Q: What does r2SCAN+rVV10 with PBEsol's Born charges and ε∞ give for a superlattice built from repeated rutile TiO<sub>2</sub>/SnO<sub>2</sub> (110) bilayers (1 and 1 cation planes in turn, stress-free, space group Pm, the ideal rutile cell's axes a ≤ b, single domain at 0 K and fixed strain) (remark: this method missed its lab check; the cell is polar, so this may be a frozen ferroelectric's response; undoped rutile TiO2 comes out much too soft)?
A: The dielectric constant κ normal to the layers, averaged over the field range ±1 MV/cm is 22.9, the ΔP<sub>⊥</sub> at an out-of-plane field of 1 MV/cm is 1.94 μC/cm² and the energy storage density (ESD) for a cross-plane field of 1 MV/cm is 0.97 J/cm³.

Task: estimate the r2SCAN+rVV10 with PBEsol's Born charges and ε∞ result for (Zn, La) co-substituted perovskite SrTiO<sub>3</sub> (1 Zn on Ti sites and 2 La on Sr sites per 8 formula units) (lowest-energy configuration found, zero stress, space group P1, pseudocubic axes a ≤ b ≤ c, single-domain response at 0 K and constant strain) (remark: this method missed its lab check; seems to include a switch that may be irreversible; the cell is polar, so this may be a frozen ferroelectric's response; omits the quantum motion that keeps real SrTiO3 non-polar).
Answer: effective dielectric constant along the b axis over a ±1 MV/cm field range 179, induced polarization ΔP<sub>b</sub> at 1 MV/cm (E ∥ b, polarity with the weaker response) 10.28 μC/cm², energy stored per unit volume in a 1 MV/cm field along the stiffer of the ±b directions 4.48 J/cm³, induced polarization ΔP at E = 1 MV/cm in the more polarizable sense of b 21.20 μC/cm² and energy storage density at 1 MV/cm along b, in the softer direction 7.16 J/cm³

Task: estimate the DFT-LDA result for Al-doped rutile TiO<sub>2</sub> with 2 Al replacing Ti and 1 O vacancy per 16 formula units (lowest arrangement found, (001) film at 0% biaxial strain, space group Fmm2, the ideal rutile cell's axes a ≤ b, single domain at 0 K and fixed strain) (remark: the same calculation in r2SCAN+rVV10 missed its lab check; functionals disagree on whether it's polar; the cell is polar, so this may be a frozen ferroelectric's response; undoped rutile TiO2 comes out much too soft).
Answer: effective dielectric constant perpendicular to the film plane over a ±1 MV/cm field range 206, P(1 MV/cm) − P(0) along the film normal 18.14 μC/cm² and volumetric energy storage density (ESD) at 1 MV/cm applied across the film thickness 6.91 J/cm³

Task: estimate the DFT-LDA result for layered perovskite Sr<sub>2</sub>TiO<sub>4</sub> (Ruddlesden-Popper type) with Ca occupying 4 of the Sr sites in every 4 formula units (lowest arrangement found, stress-free, space group P-421m, the ideal Ruddlesden-Popper cell's axes a ≤ b, single domain at 0 K and fixed strain) (remark: the same calculation in r2SCAN+rVV10 missed its lab check).
Answer: effective dielectric constant along the b axis over a ±1 MV/cm field range 58.0, change in polarization along b on applying 1 MV/cm 5.05 μC/cm² and dielectric energy density at an applied field of 1 MV/cm in the b direction 2.49 J/cm³

Q: What does r2SCAN+rVV10 with PBEsol's Born charges and ε∞ give for perovskite CaZrO3 ((001) film at -1% biaxial strain, space group P21/m, pseudocubic axes a ≤ b, single domain at 0 K and fixed strain) (remark: not checked against measurements)?
A: The effective dielectric constant perpendicular to the film plane over a ±1 MV/cm field range is 31.4, the P(1 MV/cm) − P(0) along the film normal is 2.69 μC/cm² and the volumetric energy storage density (ESD) at 1 MV/cm applied across the film thickness is 1.34 J/cm³.

Q: What does DFT-LDA give for rutile-type TiO<sub>2</sub> with 1 Y and 1 Ta substituted on the Ti sublattice per 16-formula-unit cell (stress-free monoclinic cell (Cm), most stable ordering examined, axes of the rutile prototype with a ≤ b, constant-strain values for one domain at 0 K) (remark: the same calculation in r2SCAN+rVV10 missed its lab check; the rutile cell can't hold a distortion that may lower it; functionals disagree on how polar it is; the cell is polar, so this may be a frozen ferroelectric's response; undoped rutile TiO2 comes out much too soft)?
A: The effective dielectric constant along the b axis over a ±1 MV/cm field range is 193, the induced polarization ΔP<sub>b</sub> at 1 MV/cm (E ∥ b, polarity with the weaker response) is 16.58 μC/cm², the energy stored per unit volume in a 1 MV/cm field along the stiffer of the ±b directions is 6.80 J/cm³, the induced polarization ΔP at E = 1 MV/cm in the more polarizable sense of b is 17.50 μC/cm² and the energy storage density at 1 MV/cm along b, in the softer direction is 7.29 J/cm³.

Q: What does r2SCAN+rVV10 with PBEsol's Born charges and ε∞ give for RP-structured Sr<sub>4</sub>Ti<sub>3</sub>O<sub>10</sub> ((001) film at +2% biaxial strain, space group Aea2, the ideal Ruddlesden-Popper cell's axes a ≤ b, single domain at 0 K and fixed strain) (remark: this method missed its lab check; the cell is polar, so this may be a frozen ferroelectric's response)?
A: The effective dielectric constant perpendicular to the film plane over a ±1 MV/cm field range is 29.2, the P(1 MV/cm) − P(0) along the film normal is 2.50 μC/cm² and the volumetric energy storage density (ESD) at 1 MV/cm applied across the film thickness is 1.25 J/cm³.

Task: estimate the DFT-LDA result for SrHfO<sub>3</sub> (perovskite) ((001)-oriented film under -2% biaxial strain, space group P21/m, pseudocubic axes with a ≤ b, single domain, 0 K, constant strain) (remark: not checked against measurements).
Answer: effective dielectric constant perpendicular to the film plane over a ±1 MV/cm field range 32.8, P(1 MV/cm) − P(0) along the film normal 2.82 μC/cm² and volumetric energy storage density (ESD) at 1 MV/cm applied across the film thickness 1.41 J/cm³